Simulation summary

YAuAl in P-6m2 by r2SCAN => calculated band gap with spin-orbit coupling 0.00 eV
La₃Pd₂Ga₉ in Immm, #71 by r2SCAN => states at the Fermi level per eV per atom of its element (La 5d) 0.45, states at the Fermi level per eV per atom of its element (La 4f) 0.061, states at the Fermi level per eV per atom of its element (Pd 4d) 0.18, states at the Fermi level per eV per atom of its element (Ga 4s) 0.055, states at the Fermi level per eV per atom of its element (Ga 4p) 0.14
Ta3SeBr4Cl3 in P3m1 by r²SCAN+rVV10 => electrons per atom (filled shells, Ta 5d) 3.7, band centre from the valence band top (filled shells, Ta 5d) -2.72 eV, electrons per atom (filled shells, Se 4p) 4.3, band centre from the valence band top (filled shells, Se 4p) -3.01 eV, electrons per atom (filled shells, Br 4p) 5.3, band centre from the valence band top (filled shells, Br 4p) -3.64 eV
BiClF₂ in Cmcm, #63 by HSE06 => calculated least direct gap 4.63 eV, calculated band gap with spin-orbit coupling 3.78 eV, calculated least direct gap with spin-orbit coupling 3.85 eV
BaAgGe in Imm2, #44 by r2SCAN => resistivity times mean free path along worst axis 87.2 ×10⁻¹⁶ Ω m²
CsBiVCl₆ in P312, #149 by r²SCAN+U+rVV10 => hole mass (in the ab plane) 31 m_e, hole mass (along c) 26 m_e
Zn2Sn2SbAs3 in C2 by r²SCAN+rVV10 => shear modulus 33.0 GPa, Young's modulus 83.7 GPa, Poisson ratio 0.27, density 5.62 g/cm³, hydrostatic bulk modulus 60.5 GPa, universal anisotropy index 0.59
C2H9B3Cl2N4 in P-1 by r²SCAN+rVV10 => hole mass (at 17° from b) 2.7 m_e, hole mass (at 16° from a) 8.0 m_e